Simulation summary

TiN (Fm-3m), ordered alloy with O on 1 of 8 N sites, neutral Ti8N7O cell of symmetry Fm-3m, in tension along [100], other stresses relaxed; r²SCAN; d(Ti–O) of the most stretched bond at tensile strain ε = 11.2%: 2.627 Å; d(Ti–O) of the most stretched bond at tensile strain ε = 12.5%: 2.672 Å; d(Ti–O) of the most stretched bond at tensile strain ε = 15%: 2.756 Å; d(Ti–O) of the most stretched bond at tensile strain ε = 17.5%: 2.841 Å